Computed values

otherwise bare Ge(001)-(2×1), reaction Cl* + H* → HCl(g) (recombinative desorption) at the two atoms of one dimer (Ge-Cl and Sn-H), 2.56 nm² surface cell / r²SCAN+rVV10 / Cl-H distance at the transition state (a bond that the reaction forms): 1.56 Å / Sn-H distance at the transition state (a bond that the reaction breaks): 2.04 Å / Ge-Cl distance at the transition state (a bond that the reaction breaks): 2.49 Å / lower bound on the transition state's imaginary frequency: 656 cm-1